DFT results

crystal & symmetry & case & functional & remark & formation energy with Fermi level in mid gap [eV] \\
\hline
monoclinic BiGaTe & Cm & F substitutional on Te (FTe), Wyckoff site 2a, (x, y, z) = (0.25, 0, 0.68), atomic chemical potentials minimizing the defect formation energy & r2SCAN+rVV10 with HSE06 band edges & - & 1.52 \\
wurtzite BeSe & - & native Se interstitial (Se_i), at the defect's most favorable μ limit & r2SCAN with HSE06 band edges & further charges may be stable & 4.05 \\
trigonal Bi4SiSe7 & P-3m1 & Bi monovacancy (VBi), Wyckoff position 2d (1/3, 2/3, 0.15), most favorable growth conditions for the defect & r2SCAN+rVV10 with HSE06 band edges & further charges may be stable; By its imaginary polar vibration the perfect crystal would distort at 0 K, and these numbers are for the undistorted form & 0.58 \\
monoclinic Li2Ti6O13 & C2/m & Er substitutional on Li (ErLi), at the defect's most favorable μ limit & r2SCAN with HSE06 band edges & further charges may be stable & -1.65 \\
m-ZrO2 & - & interstitial Mg atom (Mg_i), at the defect's most favorable μ limit & r2SCAN with HSE06 band edges & further charges may be stable & -0.44 \\
orthorhombic Nb2Pd3Se8 & Pbam & Ti substitutional on Nb (TiNb), at the defect's most favorable μ limit & r2SCAN with HSE06 band edges & - & 0.30 \\
triclinic Sc2S3 & P-1 & P substitutional on S (PS), 2i, frac. coords. 0.01 0.71 0.88, growth conditions minimizing the defect's E_form & r2SCAN with HSE06 band edges & - & 1.30 \\
C6H6AgNO3S & P21/c & Ag vacancy, in equilibrium with the phases into which the crystal would decompose & r2SCAN+rVV10 with HSE06 band edges & further charges may be stable & -0.27 \\
monoclinic Sr3Ga2P4 & C2/c & Mg substitutional on Ga (MgGa), at the defect's most favorable μ limit & r2SCAN with HSE06 band edges & - & 0.12 \\
monoclinic Sb2S3 & C2/m & N substitutional on S (NS), 4i, frac. coords. 0.15 0 0.17, growth conditions minimizing the defect's E_form & r2SCAN+rVV10 with HSE06 band edges & further charges may be stable & 2.14 \\
orthorhombic AgCuS & Pnma & native Cu interstitial (Cu_i), at the defect's most favorable μ limit & r2SCAN with HSE06 band edges & - & 0.79 \\
smirnite (Bi2O2(TeO3)) & - & interstitial H atom (H_i), at the defect's most favorable μ limit & r2SCAN+rVV10 with HSE06 band edges & - & -0.18 \\